Calculated properties

Q: What does DD-r2SCAN give for the Si_N-Mg_Si complex in beta-Si3N4 (nitrogen site having 3 silicon neighbours, mean distance 1.73 Å, excess of spin-up over spin-down worth 0 μB at charge +1 and 1 μB at charge 0)?
A: The ε(1+/0) − Ev is 3.48 eV and the Ec − ε(1+/0) is 3.47 eV.

Task: estimate the r2SCAN result for one additional He atom incorporated in an amorphous Ta2N matrix (average over structural models, each at its lowest-energy site) (remark: a most stable site has a host atom moved to another place, and a lower one may have been missed; a learned potential made the glass).
Answer: nearest-neighbour distance of He 2.14 Å and Nc of He 4.3

Task: estimate the r2SCAN+rVV10 result for a single Ge adatom on Ti(0001) (remark: not checked against measurements).
Answer: energy change on adsorbing an isolated atom on the surface (negative if bound) -4.735 eV

Q: What does RPBE//r2SCAN+rVV10 give for the ligand transfer F* + SiHCl(CH3)2 → H* + SiFCl(CH3)2, which hands H to a top Al atom (originally bonded to 6 F) on alpha-AlF3 (01-12), 6-fold coordinated site (1.92 nm² supercell) (remark: not checked against measurements)?
A: The adsorption energy before reaction (negative if bound) is -0.05 eV, the ΔE_rxn (separated reactants → separated products) is 0.44 eV, the E(adsorbed products) − E(separated reactants) is 0.06 eV and the reaction energy of the product desorption step is 0.38 eV.

Q: What does PBEsol ΔSCF on r2SCAN+rVV10 geometries give for a Br atom (bonded to 3 W of the surface; one of 2 alike) of reacted TiBr4 (split into Br2Ti (on W) and 2 × Br (on W)) on pristine tungsten (110) substrate (adsorbed at a surface density of 0.88 × 10¹⁴ per cm²) (remark: its lab check passed, but had no case like this; other products may be lower)?
A: The Br 3d5/2 BE (vs. EF, one-point calibration to experiment) is 69.97 eV.

Task: estimate the harmonic transition-state theory on rev-vdW-DF2 result for Zr(CH3O)(CH3)* dissociation to Zr(CH3)* and CH3O* on the Si termination of ZrSi2(021) (c < a < b setting) (remark: this method missed its lab check on barriers; the barrier may be too low, as DFT didn't follow the whole path).
Answer: log10 kf(200 °C) in s⁻¹ 2.7, log10 kf(300 °C) in s⁻¹ 4.5, log10 kf(400 °C) in s⁻¹ 5.8 and log10 of the reverse reaction rate per site in s⁻¹ at unit coverages and 300 °C 5.2

Q: What does HSE06 give for hydrogen interstitial close to the amorphous La2O3/amorphous HfO2 interface (d = 0.1 Å from interface 1 into a-La2O3, bonding: 1 O (q = +1), 1 Hf + 2 La (q = -1)) (remark: one site in one model; a metastable level; the H stays a proton, with its electrons on the stack's own atoms; this method missed its lab check)?
A: The (+1/0) charge transition level above the VBM of amorphous La2O3 is 4.20 eV, the trap level (+1/0) below EC of a-La2O3 is 0.52 eV, the (+1/0) charge transition level above the VBM of amorphous HfO2 is 4.88 eV, the trap level (+1/0) below EC of a-HfO2 is 0.67 eV, the (0/-1) charge transition level above the VBM of amorphous La2O3 is 2.02 eV and the trap level (0/-1) below EC of a-La2O3 is 2.71 eV.

Task: estimate the r2SCAN result for V_O near the HfO2/GaN(0001) interface (interface 1 between GaN (Ga face, (0001)) and amorphous HfO2, 3.0 Å into the HfO2, 3 Hf nearest neighbours) (remark: one site in one model; one charge is only metastable; the glass itself may hold the carrier; includes a wider rearrangement of the stack; the defect moves or rebonds away from this site; the same calculation in HSE06 missed its lab check).
Answer: trap energy ET − EV for the +1/0 transition, with respect to the GaN valence band 3.31 eV

Task: estimate the rev-vdW-DF2 result for the band of the Hf-O stretch of OH bonded to Hf and Zn (one mode per cell) at the reacting site after the step O-H* + HfCl4 → O-HfCl3* + HCl on OH-terminated wurtzite ZnO(0001) (5.6 bridging OH nm⁻²) (1.1 nm² surface cell) (remark: the slab has an unscreened polarization field; the product may have lower forms).
Answer: mean bond length ⟨r⟩ of the stretching bonds 2.006 Å

Q: What does DD-PBE0 on r2SCAN geometries give for an extra Sc atom in fluorosilicate glass (SiOF) with 7% F (charge +1, mean over cells) (remark: not checked against measurements; the glass is a bond-switching model; a lower path may be missing; an electronic state is unsure)?
A: The barrier for 10 Å migration out of its deepest site is 3.13 eV.

Task: estimate the r2SCAN+rVV10 result for the reaction N-Ta(NMe2)4* + H → N-Ta(NMe2)3(NMeCH2)* + H2 (hydrogen abstraction by a radical; following N-H* + Ta(NMe2)5 → N-Ta(NMe2)4* + HNMe2; the grafted Ta is bonded to one N of the surface) on θ-TaN(0001), with a full layer of NH in the places of the next N (0.89 nm² cell) (remark: not checked against measurements; its electronic state is in doubt).
Answer: ETS relative to separated reactants -0.12 eV, ΔE‡_rev (adsorbed products) 0.78 eV and energetic span of the reaction path, desorption included (largest rise from any state to a later one) 0.06 eV

Q: What does r2SCAN give for a (0001) slab of Al3 Ir1 (P6_3/mmc, No. 194) (Na3As structure type, stepped 15.5 Å slab, surface cell 8.53 Å × 8.53 Å, γ = 60°, on one slab face, the Ir site 1.20 Å beneath the outermost atom) (remark: r2SCAN probably overstates the clean faces' magnetism; may depend on the slab's thickness)?
A: The net Bader charge is -4.91 e and the minimum Ir-Al distance is 2.402 Å.

Task: estimate the HSE06 on r2SCAN geometries result for an O atom (neighbours Zn at 1.91 Å (which has 4 O), Zn at 1.92 Å (4 O), Zn at 2.12 Å (5 O), Zn at 2.14 Å (4 O); 2.78 Å from the defect) at an O vacancy with one H 2.1 Å away (charge 0; as H on metal; the missing O was bonded to 4 Zn; the metals nearest to the vacant site are Zn at 1.9 Å, Zn at 2.0 Å, Zn at 2.1 Å, Zn at 2.4 Å and Zn at 2.7 Å) in a-In-Zn-O (cation ratio In:Zn = 1:5) (remark: not checked against measurements; a learned potential made the glass; it may ionize in a larger cell; this form is never the stable one in HSE06).
Answer: contact hyperfine parameter for O-17 -72.7 MHz, smallest-magnitude principal component of the oxygen-17 hyperfine interaction -63.8 MHz, intermediate-magnitude principal value of the ¹⁷O hyperfine tensor -63.9 MHz and principal ¹⁷O hyperfine coupling constant of largest magnitude -90.4 MHz

Task: estimate the LAK on r2SCAN geometries result for an O atom (bonded to 2 In and 2 Ga; 3.34 Å from the defect) at an O vacancy with one H 3.6 Å away (charge -1; as H on metal; the missing O was bonded to 3 In and 1 Ga; the metals nearest to the vacant site are Zn at 1.5 Å, Ga at 1.6 Å, In at 2.5 Å, Zn at 2.8 Å and Zn at 3.5 Å) in amorphous mixed oxide of indium, gallium and zinc in the atomic proportions 3:1:2 (remark: such values missed their lab check; a learned potential made the glass; it may ionize in a larger cell; metals trap two of the electrons, and in HSE06 such forms are almost never as stable as charge +1; the sign means little, as η is near 1).
Answer: C_Q (e²qQ/h) of ¹⁷O 1.13 MHz

Task: estimate the ωB97M-V//r2SCAN+rVV10 with a CCSD(T) cluster correction result for the reaction GaCl3(g) + H* → GaCl2* + HCl(g) (exchange with a surface group; the two bonds swap partners) at a surface Ge atom on H-covered Ge(110) (1.36 nm² cell) (remark: not checked against measurements).
Answer: activation barrier from the adsorbed state 1.58 eV, ETS relative to separated reactants 0.95 eV, ΔE‡_rev (adsorbed products) 1.10 eV and energetic span of the reaction path, desorption included (largest rise from any state to a later one) 1.58 eV

Task: estimate the ωB97M-V/C-PCM//B3LYP-D4 result for the cleavage of the Ti–O bond by HF in water for the Ti(OH)2F-OTi(OH)3 cluster model of TiO2 (with 3 extra explicit water molecules and 1 M etchant, route where the new group first attaches to the metal) (remark: this method missed its lab check; includes the metal's uptake of water; the metal may hold too few waters; forms with a further bridge, which can be much lower, were left out).
Answer: complexation free energy at 25 °C (reactant complex minus separated reactants) -14.3 kJ/mol, free energy of the Ti–F bond-forming transition state TS1 relative to the isolated reactants at 25 °C -8.6 kJ/mol, ΔG of the intermediate vs. separated reactants (bond intact, new ligand other than H2O on the metal, 25 °C) -65.4 kJ/mol, Gibbs energy at 25 °C of the second transition state, where the titanium–oxygen bond breaks, referenced to infinitely separated reactants -2.4 kJ/mol and G(product complex) − G(separated reactants) at 25 °C -35.9 kJ/mol

Q: What does PBEsol on HSE06 geometries give for P on Si's site next to Sn on Si's site in alpha-quartz SiO2 (P3221) (charge 0, spin 1/2, about C1 symmetry, nucleus: O with 1 Si at 1.60 Å and 1 Sn at 2.02 Å, 2.02 Å from the atom with the most spin)?
A: The isotropic ¹⁷O HFCC is -81.4 MHz, the axial component of the ¹⁷O hyperfine tensor, (A∥ − A_iso)/2 is -30.3 MHz, the ¹⁷O quadrupolar coupling constant CQ is 3.95 MHz and the net unpaired spin inside the atomic Voronoi polyhedron is 0.186 electrons.

Task: estimate the r2SCAN result for an O atom (bonded to 1 In, 2 Ga and 1 Zn at 1.88 to 2.61 Å) in amorphous In-Ga-Zn oxide (In:Ga:Zn = 2:3:1) (defect-free, quenched sample 7) (remark: such values missed their lab check; a learned potential made the glass).
Answer: C_Q (e²qQ/h) of ¹⁷O -4.40 MHz and asymmetry parameter η of the electric field gradient tensor 0.74

Q: What does harmonic transition-state theory on optB88-vdW//rev-vdW-DF2 give for the reaction Mo(CH3)Cl4* + H* → MoCl4* + CH4* on Mo(111) (remark: the same calculation in rev-vdW-DF2 missed its lab check on barriers; the path may rise further; only an estimate, as no saddle converged; further bonds break past the saddle)?
A: The log10 of the reverse reaction rate per site in s⁻¹ at unit coverages and 300 °C is 11.8.

Q: What does HSE06 on r2SCAN geometries give for an O atom (bonded to 2 In and 1 Zn; 2.78 Å from the defect) at an O vacancy holding two H (charge 0; as two H on metals; the missing O was bonded to 1 In and 2 Ga; nearest metals Ga at 2.0 Å, Ga at 2.2 Å, In at 2.7 Å, In at 3.4 Å and In at 3.6 Å) in amorphous In-Ga-Zn oxide (In:Ga:Zn = 3:1:1) (remark: such values missed their lab check; a learned potential made the glass)?
A: The C_Q (e²qQ/h) of ¹⁷O is 5.89 MHz.

Q: What does PBEsol on r2SCAN geometries give for Mg migration by the interstitial mechanism in ZrB2 (P6/mmm) (remark: not checked against measurements)?
A: The migration energy in the (001) plane is 2.21 eV, the migration energy for three-dimensional diffusion is 2.93 eV, the energy of the true interstitial relative to the lowest-energy configuration, in which it occupies a host site is 1.88 eV and the direct interstitial hopping barrier (no intermediate substitutional configuration) is 0.34 eV.

Q: What does B3LYP-D4/C-PCM give for the second transition state in the aqueous cleavage of the Si-N bond of Si(CH3)(NH2)2-NHSiH3 (a cluster model of SiCN) by HF with HCl (3 further explicit waters, etchant at 1 mol/L, its parts already together, associative path; at this point: 2 H transfers)?
A: The silicon–nitrogen separation along the bond to the leaving group is 1.773 Å and the unsigned wavenumber of the imaginary mode is 580 cm^-1.

Task: estimate the r2SCAN ΔSCF result for a Ga atom (neighbours O at 1.84, 1.89 and 1.92 Å; H at 1.52 Å; nearest metal Zn at 2.87 Å; 1.52 Å from the defect) at an O vacancy holding two H (charge 0; as two H on metals; the missing O was bonded to 3 Ga; nearest metals Ga at 1.9 Å, Ga at 2.1 Å, Ga at 2.6 Å, Ga at 3.0 Å and Ga at 3.4 Å) in amorphous Ga-Zn oxide (Ga:Zn = 5:1) (remark: not checked against measurements; a learned potential made the glass).
Answer: Ga 2p BE shift vs. mean Ga BE of the defect-free film -0.20 eV

Task: estimate the r2SCAN result for a vacancy of In next to interstitial H in InGaZnO4 (P2/m) (with its cations ordered, on the In site with 6 O neighbours at a mean 2.19 Å, net spin 2 μB at charge +2 and 1 μB at charge +1) (remark: the same atoms are lower as another defect; one charge would lose its carrier to a band; such energies were too low in their lab check).
Answer: vertical photoluminescence energy for electron capture at charge +2 0.37 eV and Franck-Condon photoionization energy for hole release from charge +2 1.42 eV